DFT results

Q: What does r2SCAN meta-GGA give for post-perovskite MgGeO3 (Cmcm, No. 63) ((100) in-plane biaxial strain of -0.5%)?
A: The energy relative to the unstrained cell is 0.683 meV/atom and the mean in-plane stress, positive in tension is -2.431 GPa.

Task: estimate the DFT (PBEsol) result for 4H-ZnS (P63mc) (+3.6% biaxial strain in the (0001) plane).
Answer: energy relative to the unstrained cell 22.37 meV/atom and mean in-plane stress, positive in tension 5.107 GPa

Task: estimate the Tersoff (force field) result for Ge1 Si5 (Imm2, No. 44) (uniaxial [010] strain of -2.25%).
Answer: energy relative to the unstrained cell 4.554 meV/atom and uniaxial stress, positive in tension -3.117 GPa

Q: What does r²SCAN+D4 give for B2 N1 P1 (P-4m2, No. 115) (uniaxial [001] strain of -2%)?
A: The energy relative to the unstrained cell is 5.358 meV/atom and the uniaxial stress, positive in tension is -9.624 GPa.

Task: estimate the r²SCAN+D3(BJ) result for Al5P3Sb2 (R3m) (-4.5% biaxial strain in the (10-10) plane, other dimensions held).
Answer: energy relative to the unstrained cell 59.03 meV/atom and mean in-plane stress, positive in tension -9.561 GPa

Task: estimate the DFT (PBEsol) result for Al1 Ga2 Sb3 (I-4m2, No. 119) (uniaxial [100] strain of +3.6%).
Answer: energy relative to the unstrained cell 8.511 meV/atom and uniaxial stress, positive in tension 2.612 GPa

Task: estimate the SevenNet-0 (machine-learned potential) result for CaSnS2 (P4/mmm) (+3% biaxial strain in the (001) plane).
Answer: energy relative to the unstrained cell 12.19 meV/atom and mean in-plane stress, positive in tension 2.513 GPa

Task: estimate the PET-OMAD-S (machine-learned potential) result for Br6 Cs1 Li1 Rb1 Rh1 (P3m1, No. 156) ((11-20) in-plane biaxial strain of +1.5%).
Answer: energy relative to the unstrained cell 0.971 meV/atom and mean in-plane stress, positive in tension 0.326 GPa

Q: What does DFT (PBEsol) give for orthorhombic LaLuO3 (+2% axial strain along [100] at fixed cross-section)?
A: The energy relative to the unstrained cell is 4.682 meV/atom and the uniaxial stress, positive in tension is 5.159 GPa.

Q: What does PET-MAD-S 1.6 (machine-learned potential) give for In1 La7 (Fm-3m, No. 225) (uniaxial [110] strain of +3%) (remark: doubtful: this method may have relaxed the cell to another structure than the given one)?
A: The energy relative to the unstrained cell is -4.332 meV/atom and the uniaxial stress, positive in tension is -0.208 GPa.

Q: What does MACE-MPA-0 (machine-learned potential) give for zinc-blende CuO (uniaxial [110] strain of -1.2%)?
A: The energy relative to the unstrained cell is 0.130 meV/atom and the uniaxial stress, positive in tension is -0.327 GPa.

Task: estimate the PET-MAD-S 1.6+D3(BJ) (machine-learned potential) result for monoclinic As2Te3 ((001) in-plane biaxial strain of -1%).
Answer: energy relative to the unstrained cell 0.873 meV/atom and mean in-plane stress, positive in tension -0.480 GPa

Q: What does r2SCAN meta-GGA give for Cs3Bi2Br9 perovskite ((0001) in-plane biaxial strain of -1.5%)?
A: The energy relative to the unstrained cell is 1.318 meV/atom and the mean in-plane stress, positive in tension is -0.370 GPa.

Task: estimate the DFT-LDA result for MgAl2Se4 (I-42m) (+1.5% biaxial strain in the (001) plane).
Answer: energy relative to the unstrained cell 2.594 meV/atom and mean in-plane stress, positive in tension 1.180 GPa

Task: estimate the DFT (PBEsol) result for Al1 Hg2 Li1 Se4 (I-4, No. 82) ((110)-plane biaxial strain: +3%, cell clamped out of plane).
Answer: energy relative to the unstrained cell 13.64 meV/atom and mean in-plane stress, positive in tension 2.679 GPa

Task: estimate the PET-OMAD-S+D3(BJ) (machine-learned potential) result for 2H-SnS2 (P-3m1) (-2% uniaxial strain along [1-100]).
Answer: energy relative to the unstrained cell 2.846 meV/atom and uniaxial stress, positive in tension -2.176 GPa